First-principles data

When Zr–Si vacancy pair in zirconium monosilicide (ZrSi) in Cmcm is calculated with r2SCAN (remark: this method missed its lab check on diffusion in compounds; a lower path may exist), the migration barrier along b is 2.88 eV and the total diffusion barrier along the b axis including defect formation, at stoichiometry and 300 °C is 6.78 eV.
When vacancy-mediated magnesium diffusion in nickel monoaluminide (NiAl) in Pm-3m (substitutional on the Al site, paired with V_Al) is calculated with r2SCAN (remark: not checked against measurements; an upper bound; activation energies built on it missed their lab check), the migration barrier in all three dimensions is 2.15 eV and the highest saddle-point energy for solute jumps, relative to the most stable solute–vacancy pair is 1.68 eV.
When bromine hopping between interstitial positions in beta-silicon nitride (path: the lowest for long-range travel along one line, charge +1) is calculated with HSE06 (remark: not checked against measurements), the barrier height for migration is 0.43 eV, the migration volume (positive if pressure raises the barrier) is -1.5 Å3, the dE_m/dε for in-plane biaxial strain, (001) plane (ε > 0 in tension) is 44 meV/%, the (∂E<sub>m</sub>/∂ε)_min over orientations, uniaxial stress along [100], tension positive is -114 meV/% and the maximum strain derivative of the migration barrier over orientations, uniaxial stress along [100] (tensile strain positive) is 122 meV/%.
We ran HSE06 on vacancy-mediated hafnium diffusion on the aluminum sublattice in w-aluminum nitride (path: the lowest for long-range travel, charge -2) (remark: not checked against measurements) and found that its barrier height for migration is 3.04 eV.
We ran r2SCAN on titanium hopping between interstitial positions in cubic diamond (carbon) (path: the lowest for long-range travel, charge 0) and found that its barrier height for migration is 1.53 eV.
When a vanadium vacancy in vanadium disilicide (VSi<sub>2</sub>) in P6<sub>2</sub>22 is calculated with r2SCAN (remark: this method missed its lab check on diffusion in compounds; a lower path may exist; uses lower magnetic states in which it wasn't relaxed), the activation energy for migration within the ab plane is 4.76 eV, the basal-plane diffusion activation energy Q, E<sub>f</sub> + E<sub>m</sub>, stoichiometric composition at 300 °C is 6.85 eV, the migration energy along the c axis is 4.76 eV and the E<sub>a</sub> of diffusion along [001], formation energy included, stoichiometric material at 300 °C is 6.85 eV.
We ran r2SCAN on nitrogen hopping between interstitial positions in hexagonal lanthanum oxide in P-3m1 (path: the lowest for long-range travel within one plane, charge +3) (remark: not checked against measurements) and found that its barrier height for migration is 0.55 eV, its migration volume (positive if pressure raises the barrier) is 1.2 Å3, its dE_m/dε for in-plane biaxial strain, (001) plane (ε > 0 in tension) is 27 meV/%, its (∂E<sub>m</sub>/∂ε)_min over orientations, uniaxial stress along [100], tension positive is -3 meV/% and its maximum strain derivative of the migration barrier over orientations, uniaxial stress along [100] (tensile strain positive) is 11 meV/%.
When copper vacancy diffusion in copper (Cu) in Fm-3m (self-diffusion) is calculated with optB86b-vdW on r²SCAN geometries (remark: not checked against measurements), the migration barrier in all three dimensions is 0.73 eV.
When Li migration by the vacancy mechanism in RuAl in Pm-3m (on Ru's site, paired with a vacancy of Ru) is calculated with r2SCAN (remark: not checked against measurements; an upper bound; activation energies built on it missed their lab check), the migration barrier in all three dimensions is 2.29 eV and the highest saddle-point energy for solute jumps, relative to the most stable solute–vacancy pair is 1.13 eV.
We ran r2SCAN on the Cu vacancy on Al-terminated θ-CuAl2(211) (non-reconstructed surface, lowest-γ termination) (remark: this method missed its lab check on pure metals' adatoms; its lowest form is Al vacancy plus Al on Cu's site; a lower path may exist; this ideal face wouldn't be stable in equilibrium) and found that its migration barrier parallel to [-111] is 1.78 eV, its Q<sub>∥</sub> (E<sub>f</sub> + E<sub>m</sub>) for diffusion parallel to [-111], stoichiometric crystal at 300 °C is 2.28 eV and its transition-state energy relative to the unreconstructed defect for migration along [-111] is 1.76 eV.
We ran r2SCAN on Al migration by the vacancy mechanism in MgO in Fm-3m (path: the lowest for long-range travel, on Mg's site, paired with a vacancy of Mg, charge -1) (remark: not checked against measurements) and found that its barrier height for migration is 2.23 eV.
When the Rh vacancy on fcc Rh(210) (ideal cut) is calculated with PBEsol (remark: the same calculation in r2SCAN missed its lab check on pure metals' adatoms; this ideal face wouldn't be stable in equilibrium), the migration barrier parallel to [001] is 1.27 eV and the migration energy perpendicular to [001] is 1.27 eV.
We ran r2SCAN on Co migration by the vacancy mechanism in V2N in P-31m (on V's site, paired with a vacancy of V) (remark: not checked against measurements; a lower path may be missing; activation energies built on it missed their lab check) and found that its activation energy for migration within the (001) plane is 2.59 eV, its upper limit on the migration energy for diffusion in all three dimensions is 2.76 eV and its highest saddle-point energy for solute jumps, relative to the most stable solute–vacancy pair is 1.57 eV.
When Cu migration by the vacancy mechanism in IrO2 in P42/mnm (on Ir's site, paired with a vacancy of Ir) is calculated with optB86b-vdW on r²SCAN geometries (remark: not checked against measurements; a structure wasn't relaxed in its final electronic state; activation energies built on it missed their lab check), the E<sub>m</sub> along [001] is 4.38 eV, the upper limit on the migration energy for diffusion in all three dimensions is 4.46 eV and the highest saddle-point energy for solute jumps, relative to the most stable solute–vacancy pair is 1.92 eV.
We ran RPBE on r²SCAN geometries on manganese hopping between interstitial positions in titanium carbide (TiC) in Fm-3m (remark: not checked against measurements) and found that its migration barrier in all three dimensions is 0.50 eV and its solution energy at the highest saddle point, relative to bulk Mn is 6.46 eV.
We ran r2SCAN on Ti migration by the vacancy mechanism in MoN in Pnma (on Mo's site, paired with a vacancy of Mo, axes b < c < a) (remark: not checked against measurements; the perfect host can distort, which makes this less sure; activation energies built on it missed their lab check) and found that its activation energy for migration within the (100) plane is 2.74 eV, its upper limit on the migration energy for diffusion in all three dimensions is 3.08 eV and its highest saddle-point energy for solute jumps, relative to the most stable solute–vacancy pair is 2.65 eV.